| crystal | space group | theory | CBM effective mass [m_e] |
|---|---|---|---|
| Pb3NbPO8 | R3m | rev-vdW-DF2 | 0.67 |